Computed values

Crystal  Symmetry  Case  Functional  Remark  Isotropic ¹⁷⁷Hf hyperfine coupling a [MHz]  Axial ¹⁷⁷Hf hyperfine coupling b (A∥ = a + 2b) [MHz]
monoclinic HfO2  P2_1/c  nearest-neighbor W_Hf–Ba_Hf pair, charge +1, spin 1/2, about C1 symmetry, nucleus: Hf with 8 O at 2.02 to 2.88 Å, 2.17 Å from the atom with the most spin  PBEsol on HSE06 geometries  a lower, rearranged state exists; the isotropic part lacks core polarization  -8.68  -0.45